First-principles data

## fluorite-type platinum dialuminide in Fm-3m
PBEsol+SOC results
density of states within about 0.2 eV of the Fermi energy: 0.392 states/eV per atom
avg. Fermi velocity v_F: 9.592 10⁵ m/s

## tetragonal Al2RhTi in P4/mmm
r2SCAN meta-GGA results
density of states within about 0.2 eV of the Fermi energy: 0.684 states/eV per atom
avg. Fermi velocity v_F: 4.036 10⁵ m/s
G_VRH: 72.88 GPa
Hill Young's modulus E_H: 189.5 GPa
elastic constant C11: 223.6 GPa
elastic constant C12: 139.7 GPa

## hcp Y in P63/mmc, at 4.5 GPa
DFT (PBEsol) results
density of states within about 0.2 eV of the Fermi energy: 1.833 states/eV per atom
avg. Fermi velocity v_F: 2.725 10⁵ m/s
isotropically averaged Drude plasma energy: 4.619 eV
basal-plane Drude plasma energy ħω_p: 3.939 eV
intraband plasma frequency ω_p (E ∥ c): 5.744 eV
(ρλ)_avg over directions: 8.629 10⁻¹⁶ Ω m²

## cubic TaAgPtRu in F-43m
DFT (PBE) results
remark: doubtful
density of states within about 0.2 eV of the Fermi energy: 0.200 states/eV per atom

## AlNb2C MAX phase in P6_3/mmc, biaxial ε_∥ = -1.5%, (10-10) plane
DFT (PBE) results
density of states within about 0.2 eV of the Fermi energy: 0.391 states/eV per atom

## tetragonal NbSiAs in P4/nmm, biaxial ε_∥ = -2.4%, (001) plane
DFT (PBE) results
density of states within about 0.2 eV of the Fermi energy: 0.199 states/eV per atom
strain-induced change in total energy: 21.31 meV/atom
direction-averaged in-plane stress σ_ip (positive for tension): -8.907 GPa

## B1 hafnium carbide, external pressure of 12 GPa
DFT (PBEsol) results
density of states within about 0.2 eV of the Fermi energy: 0.142 states/eV per atom
G_VRH: 214.2 GPa
Hill Young's modulus E_H: 520.0 GPa
elastic constant C11: 661.8 GPa
elastic constant C12: 122.9 GPa
elastic constant C44: 183.7 GPa
measured: HfC (B1 NaCl, Fm-3m) at ambient pressure: C11 = 500 GPa (298 K), C12 = 114 GPa (298 K), C44 = 180 GPa (298 K); HfC (NaCl type, Fm-3m) at ambient pressure: Young's modulus = 424.4 GPa (298 K, sample density 11.94 g/cm3, not fully dense); HfC (rock salt, Fm-3m) at ambient pressure: shear modulus = 179 GPa

## Ba2N in R-3m, +6.75% shear strain between [11-20] and [0001]
DFT (PBE) results
density of states within about 0.2 eV of the Fermi energy: 0.655 states/eV per atom
avg. Fermi velocity v_F: 2.758 10⁵ m/s

## TaZr2C2N in P3m1
DFT (PBEsol) results
density of states within about 0.2 eV of the Fermi energy: 0.300 states/eV per atom
G_VRH: 182.5 GPa
Hill Young's modulus E_H: 447.6 GPa
elastic constant C11: 506.8 GPa
elastic constant C12: 142.1 GPa
elastic constant C13: 170.7 GPa

## β-lithium aluminide in Fd-3m, uniaxial [111] strain of -1.5%
DFT (PBEsol) results
density of states within about 0.2 eV of the Fermi energy: 0.176 states/eV per atom
avg. Fermi velocity v_F: 5.505 10⁵ m/s
isotropically averaged Drude plasma energy: 2.998 eV
intraband plasma frequency ω_p (E ∥ c): 2.597 eV
(ρλ)_avg over directions: 32.34 10⁻¹⁶ Ω m²
resistivity–mean free path product in the basal plane: 28.93 10⁻¹⁶ Ω m²

## tetragonal TaTiGe2 in P4/mmm
DFT-LDA results
density of states within about 0.2 eV of the Fermi energy: 0.764 states/eV per atom

## B2 CuSc in Pm-3m
DFT (PBEsol) results
density of states within about 0.2 eV of the Fermi energy: 0.669 states/eV per atom
avg. Fermi velocity v_F: 4.966 10⁵ m/s
G_VRH: 43.64 GPa
Hill Young's modulus E_H: 114.0 GPa
elastic constant C11: 142.5 GPa
elastic constant C12: 76.14 GPa

## hcp lutetium
DFT (PBEsol) results
density of states within about 0.2 eV of the Fermi energy: 1.583 states/eV per atom
avg. Fermi velocity v_F: 3.317 10⁵ m/s
isotropically averaged Drude plasma energy: 4.391 eV
basal-plane Drude plasma energy ħω_p: 3.721 eV
intraband plasma frequency ω_p (E ∥ c): 5.490 eV
(ρλ)_avg over directions: 9.456 10⁻¹⁶ Ω m²

## Sc2C in P-3m1, on the lattice of Ta2C
DFT (PBEsol) results
density of states within about 0.2 eV of the Fermi energy: 1.019 states/eV per atom
avg. Fermi velocity v_F: 1.942 10⁵ m/s

## tetragonal tin monosulfide in P4_2/mmc, at the lattice parameters of PtS
DFT (PBEsol) results
density of states within about 0.2 eV of the Fermi energy: 0.517 states/eV per atom

## cubic AlAg2Li in Fm-3m
r2SCAN meta-GGA results
density of states within about 0.2 eV of the Fermi energy: 0.259 states/eV per atom
avg. Fermi velocity v_F: 12.74 10⁵ m/s

## TiAlN2 in P4/nmm
DFT (PBE) results
density of states within about 0.2 eV of the Fermi energy: 0.193 states/eV per atom

## Rb3AuO in Pm-3m, on the lattice of K3AuO
DFT (PBEsol) results
density of states within about 0.2 eV of the Fermi energy: 0.258 states/eV per atom

## L12 Rh3Nb
DFT (PBE) results
density of states within about 0.2 eV of the Fermi energy: 0.554 states/eV per atom
avg. Fermi velocity v_F: 5.355 10⁵ m/s

## hcp Mg in P63/mmc, +4.5% biaxial strain in the (10-10) plane
DFT (PBEsol) results
density of states within about 0.2 eV of the Fermi energy: 0.426 states/eV per atom
avg. Fermi velocity v_F: 9.813 10⁵ m/s
isotropically averaged Drude plasma energy: 7.944 eV
(ρλ)_avg over directions: 9.406 10⁻¹⁶ Ω m²
direction-averaged in-plane stress σ_ip (positive for tension): 2.284 GPa

## rock-salt NbC in Fm-3m
WC results
density of states within about 0.2 eV of the Fermi energy: 0.362 states/eV per atom
avg. Fermi velocity v_F: 8.177 10⁵ m/s
isotropically averaged Drude plasma energy: 7.581 eV
(ρλ)_avg over directions: 7.064 10⁻¹⁶ Ω m²

## trigonal WTaC in P3m1
BLYP+SOC results
density of states within about 0.2 eV of the Fermi energy: 0.368 states/eV per atom
avg. Fermi velocity v_F: 5.926 10⁵ m/s

## hexagonal AuScGe in P6_3mc, biaxial ε_∥ = -0.5%, (0001) plane
DFT-LDA results
remark: doubtful
density of states within about 0.2 eV of the Fermi energy: 0.184 states/eV per atom

## tetragonal CuRuW2 in I4/mmm
DFT (PBEsol) results
density of states within about 0.2 eV of the Fermi energy: 0.816 states/eV per atom
avg. Fermi velocity v_F: 3.406 10⁵ m/s
G_VRH: 99.56 GPa
Hill Young's modulus E_H: 268.0 GPa
elastic constant C11: 349.6 GPa
elastic constant C12: 299.3 GPa